Simulation summary

Al₂GaIn₃N₆ (P3m1), carbon at the nitrogen position (site 4 of 6), on 1 of 18 sublattice sites by PBE+D3(BJ) (remark: doubtful) => net spin moment of the cell 0.120 μB, largest spin moment on one atom 0.030 μB
Al₃N₈V₃ (Pm), neutral nitrogen vacancy (site 5 of 8), 28-atom supercell by DFT (PBEsol) (remark: doubtful: the moment doesn't fit the electron count, so bands are partly filled on this k-mesh) => net spin moment of the cell 0.848 μB, largest spin moment on one atom 0.325 μB
Ge3Si3N8 (P3), neutral N vacancy (site 3 of 8), 28-atom cell by DFT (PBEsol) => net spin moment of the cell 1 μB, largest spin moment on one atom 0.107 μB
willemite-II Si3N4 (I-43d), O substituting for N, 1 in 16 by DFT (PBEsol) (remark: doubtful) => net spin moment of the cell 0.000 μB, largest spin moment on one atom 0.000 μB
PtS₂Se₂Sn (P3m1), niobium at the tin position, on 1 of 4 sublattice sites by PBE+D3(BJ) (remark: doubtful: the moment doesn't fit the electron count, so bands are partly filled on this k-mesh) => net spin moment of the cell 0.525 μB, largest spin moment on one atom 0.147 μB
GeSi2N4 (I-42d), C substituting for N, 1 in 16 by DFT (PBE) => net spin moment of the cell 1 μB, largest spin moment on one atom 0.387 μB
Li₃NbS₄ (P-43m), arsenic at the sulfur position, 6.25% As doping by DFT (r2SCAN) => net spin moment of the cell 0.998 μB, largest spin moment on one atom 0.329 μB
SrTiO3 (P63/mmc), neutral Ti vacancy (site 1 of 2), 30-atom cell by hybrid DFT (HSE06) (remark: doubtful) => net spin moment of the cell 2 μB
GeN₈Sn₅ (F-43m), neutral nitrogen vacancy (next to 4 Sn), 28-atom supercell by DFT (PBEsol) (remark: doubtful) => net spin moment of the cell 0.185 μB, largest spin moment on one atom 0.027 μB
Bi₂MnSe₄ (P-1), neutral selenium vacancy (site 3 of 4), 28-atom supercell by DFT (r2SCAN) (remark: not the ground state) => net spin moment of the cell 20 μB, largest spin moment on one atom 4.282 μB
BaCd2CSe (P3m1), neutral Cd vacancy (3-fold site), under -1% of biaxial strain in the (0001) plane (on the ordered crystal's own axes), 30-atom cell by WC (remark: doubtful: the moment doesn't fit the electron count, so bands are partly filled on this k-mesh) => net spin moment of the cell 1.556 μB, largest spin moment on one atom 0.440 μB
CdZnTe2 (P3m1), Mn substituting for Zn, 1 in 9 by DFT (PBEsol) => net spin moment of the cell 5 μB, largest spin moment on one atom 4.112 μB
HfSe₄Zr (P-3m1), bismuth at the selenium position (site 1 of 4), on 1 of 24 sublattice sites by optB88-vdW (remark: doubtful: the moment doesn't fit the electron count, so bands are partly filled on this k-mesh) => net spin moment of the cell 0.772 μB, largest spin moment on one atom 0.278 μB
α-quartz SiO2 (P3221), B substituting for Si, 1 in 9 by vdW-DF-C09 => net spin moment of the cell 1 μB, largest spin moment on one atom 0.213 μB
AlN₃Sc₂ (Cmc2₁), lead at the aluminum position, on 1 of 6 sublattice sites by DFT (PBEsol) => net spin moment of the cell 0.923 μB, largest spin moment on one atom 0.190 μB
ZnCr2O4 (Fd-3m), neutral Zn vacancy, 28-atom cell by DFT (r2SCAN) (remark: not the ground state) => net spin moment of the cell 22 μB, largest spin moment on one atom 2.754 μB
half-Heusler PtSnTi, vanadium at the titanium position, on 1 of 8 sublattice sites by DFT (r2SCAN) => net spin moment of the cell 1 μB, largest spin moment on one atom 1.721 μB
CaMg2Bi2 (P-3m1), neutral Bi vacancy, 30-atom cell by PBE+D3(BJ) (remark: doubtful) => net spin moment of the cell 0.000 μB, largest spin moment on one atom 0.000 μB
AgAuF4 (I4/mcm), neutral F vacancy, 24-atom cell by DFT (PBEsol) => net spin moment of the cell 1 μB, largest spin moment on one atom 0.427 μB
Ga2PAs (P3m1), neutral As interstitial, 36-atom cell by DFT (PBE) (remark: doubtful) => net spin moment of the cell 0.500 μB, largest spin moment on one atom 0.141 μB
TiO₂ (titanium dioxide) (Pnma), niobium at the titanium position, on 1 of 8 sublattice sites by DFT (PBE) (remark: doubtful) => net spin moment of the cell 0.032 μB, largest spin moment on one atom 0.007 μB
Si₂Sn (I-4m2), arsenic at the silicon position (next to 4 Si), 5% As doping by DFT (PBE) (remark: doubtful) => net spin moment of the cell 0.341 μB, largest spin moment on one atom 0.016 μB
GeO₆Si₂ (C2), boron at the silicon position, 25% B doping by DFT (PBEsol) => net spin moment of the cell 1 μB, largest spin moment on one atom 0.182 μB
Ga₃InSSe₃ (P3m1), neutral gallium vacancy (next to 1 Ga and 3 Se), 32-atom supercell by r²SCAN+D3(BJ) (remark: doubtful) => net spin moment of the cell 0.333 μB, largest spin moment on one atom 0.048 μB
GaIn₃SSe₃ (P3m1), antimony at the selenium position (site 1 of 3), on 1 of 12 sublattice sites by PBE+D3(BJ) (remark: doubtful) => net spin moment of the cell 0.335 μB, largest spin moment on one atom 0.081 μB
BrCd₂ClH₂O₂ (P3m1), sulfur at the bromine position, 11.1% S doping by DFT (PBEsol) => net spin moment of the cell 1 μB, largest spin moment on one atom 0.403 μB
Al3NO3 (R-3m), neutral Al vacancy (next to 1 N and 3 O), 28-atom cell by SCAN => net spin moment of the cell 3 μB, largest spin moment on one atom 0.709 μB
Mo₄SSe₃Te₄ (Pm), neutral selenium vacancy (site 3 of 3), 24-atom supercell by r²SCAN+rVV10 (remark: doubtful) => net spin moment of the cell 0.124 μB, largest spin moment on one atom 0.141 μB
Co2NiSi6 (P-3m1), Mn substituting for Co, 25% Mn by DFT (r2SCAN) (remark: doubtful) => net spin moment of the cell 1.9 μB
ClI₂K₃ (C2/m), neutral iodine vacancy, +2.4% biaxial epitaxial strain on (11-20) (ordered-phase indexing), 24-atom simulation cell by DFT (LDA) (remark: doubtful: the moment doesn't fit the electron count, so bands are partly filled on this k-mesh) => net spin moment of the cell 0.778 μB, largest spin moment on one atom 0.146 μB
NiSi3P4 (Fmm2), neutral P-on-Ni antisite, under +0.75% of biaxial strain in the (110) plane, 32-atom cell by DFT (PBEsol) (remark: doubtful) => net spin moment of the cell 0.108 μB, largest spin moment on one atom 0.013 μB
CaZrS3 (Pnma), P substituting for S (next to 2 Zr), 1 in 24 by DFT (PBEsol) (remark: doubtful: the moment doesn't fit the electron count, so bands are partly filled on this k-mesh) => net spin moment of the cell 0.778 μB, largest spin moment on one atom 0.235 μB